clean, dimer-reconstructed Si0.5Ge0.5(100) with buckled dimers in a p(2×2) cell, etch step (*Ge)2(*SiF)GeF → (*Ge)2GeF2 + *Si (F moving from its neighbour; once the site has reacted with 1 F2), 1.22 nm² cell; transition-state theory on HSE06-D3(BJ)//r²SCAN+rVV10 (remark: r2SCAN+rVV10 missed its lab check on barriers; one random arrangement of the alloy); log10(k/s⁻¹) for barrier crossing at 25 °C: -29.1; log10(k/s⁻¹) for barrier crossing at 250 °C: -10.9; log10(k/s⁻¹) for barrier crossing at 600 °C: -1.2
alpha-Al2O3, Sc-for-Al substitution (Sc_Al), charge -1, 1 unpaired electron, no free-carrier scattering, 1e20 defects/cm³; PBEsol (partly with r²SCAN force constants) + T-matrix and Boltzmann transport (remark: the same calculation in r2SCAN missed its lab check on dopants that give free carriers; the defect's scattering is probably a little low; leaves out scattering by the defect's spin or reorientation; sensitive to a small gap between the defect's levels); lattice thermal conductivity perpendicular to the c axis at room temperature: 31.1 W m⁻¹ K⁻¹; κL ∥ c at room temperature: 31.4 W m⁻¹ K⁻¹
amorphous In-Ga-Zn oxide (In:Ga:Zn = 1:1:2), Zn atom (bonded to 4 O; 4.00 Å from the defect) at an O vacancy holding two H (charge +2; as one H on metal and a hydroxyl; the missing O was bonded to 2 In and 2 Zn; nearest metals Zn at 1.9 Å, In at 2.2 Å, In at 2.5 Å, Zn at 2.6 Å and Ga at 3.3 Å); r²SCAN (remark: such values missed their lab check; a learned potential made the glass); C_Q(⁶⁷Zn): 45.6 MHz; η (EFG): 0.11
wurtzite GaN [P63mc], Al on Ga's site next to Ca on Ga's site, charge +1, spin 1, about C1 symmetry, nucleus: Ca with 4 N at 2.19 to 2.27 Å, part of the defect, 2.27 Å from the atom with the most spin; HSE (remark: the isotropic part lacks core polarization); smallest principal ⁴³Ca hyperfine interaction constant by absolute value: -11.3 MHz; intermediate-magnitude principal value of the ⁴³Ca hyperfine tensor: -17.7 MHz; ⁴³Ca hyperfine tensor eigenvalue of largest absolute value: -22.7 MHz
single Pd adatom on the Nb(110) surface; GGA-PBEsol (remark: the same calculation in r2SCAN+rVV10 missed its lab check on metal adatoms); ΔE_ads from the free atom (negative = exothermic): -4.985 eV
CO on Pt(111) bearing a (2×2) quarter layer of O at fcc sites, coverage 0.94 per nm², reacted: CO2 (with O from the surface, unbound); vdW-DF2 (remark: not checked against measurements; the product may have another structure in this method; other products may be lower); reactive adsorption energy relative to the gas-phase molecule (negative = exothermic): -1.86 eV
a-InGaO (In:Ga = 1:5), Ga atom (bonded to 5 O; to 4 O without the defect; 3.55 Å from the defect) at an O vacancy holding two H (charge 0; as two H on metals; the missing O was bonded to 1 In and 2 Ga; nearest metals Ga at 2.0 Å, In at 2.0 Å, Ga at 2.4 Å, Ga at 3.0 Å and Ga at 3.2 Å); r²SCAN (remark: not checked against measurements; a learned potential made the glass; with the core hole its sign may differ); Ga 1s binding energy shift without final-state effects, relative to the Ga average in the defect-free film: -0.34 eV; defect-induced initial-state shift in the Ga 1s binding energy of the same atom: -0.59 eV
ZrN [Fm-3m], Ge migration by the vacancy mechanism, on N's site, paired with a vacancy of N; optB86b-vdW on r²SCAN geometries (remark: not checked against measurements; activation energies built on it missed their lab check); migration barrier in all three dimensions: 3.42 eV; highest transition-state energy among the impurity hops, referenced to the ground-state impurity–vacancy complex: 3.37 eV
an adlayer of NH on Al-terminated D023-ZrAl3(110), 1.47 nm² cell; RPBE//rev-vdW-DF2 (remark: not checked against measurements); average formation energy per adsorbate at a coverage of 0.7 nm⁻², relative to gas-phase NH3 and H2: -0.60 eV; average formation energy per adsorbate at a coverage of 2.0 nm⁻², relative to gas-phase NH3 and H2: -0.59 eV; average formation energy per adsorbate at a coverage of 4.1 nm⁻², relative to gas-phase NH3 and H2: -0.55 eV; average formation energy per adsorbate at a coverage of 6.1 nm⁻², relative to gas-phase NH3 and H2: -0.52 eV; average formation energy per adsorbate at a coverage of 8.2 nm⁻², relative to gas-phase NH3 and H2: -0.49 eV; average formation energy per adsorbate at a coverage of 10.2 nm⁻², relative to gas-phase NH3 and H2: -0.41 eV
gaseous MoO2(acac)(OOH), acac: acetylacetonate; ωB97X-D3(BJ); permanent electric dipole moment (μ): 5.86 D
the reaction Ni(CH2CHCH2)(Cp)* → Ni(CH2CCH2)(Cp)* + H* on Si-terminated NiSi2(111) precovered with 5.2 CH2CHCH2 per nm², 1.15 nm² cell; harmonic transition-state theory on r²SCAN+rVV10//rev-vdW-DF2 (remark: the same calculation in rev-vdW-DF2 missed its lab check on clean surfaces' barriers; the layer has a lower arrangement that the search missed; the surface itself rearranges; counts from the reactant's rearranged layer; the top may be too high, as its layer is in a higher form than the reactant's; the search may have missed a lower arrangement of the layer; may be too fast, as any rise to the separated fragments isn't counted); common logarithm of the reaction probability per surface collision from the gas phase at 300 °C, layer blocking not included: -20.7
rutile-structured TiO2 with Zn-for-Ti and F-for-O substitutions (1 and 2, respectively, per 16-f.u. supercell), lowest arrangement found, stress-free, space group C2/m; r²SCAN+rVV10 (remark: not checked against measurements); effective coordination number (ECN) of zinc: 5.9; largest zinc shift from the ideal position: 0.00 Å; largest oxygen shift from the ideal position: 0.06 Å; largest fluorine shift from the ideal position: 0.15 Å